InPt<sub>2</sub> in P6<sub>3</sub>/mmc ((0001) biaxial strain, ε = +1%) was studied in r2SCAN meta-GGA, where its DOS near E<sub>F</sub> (about ±0.2 eV) equals 0.299 states/eV per atom, its energy relative to the unstrained structure equals 4.278 meV per atom and its average in-plane stress (tensile positive) equals 3.952 GPa.

Sn<sub>2</sub>CuAg<sub>2</sub> in I4/mmm was studied in vdW-DF3-opt1, where its DOS near E<sub>F</sub> (about ±0.2 eV) equals 0.343 states/eV per atom.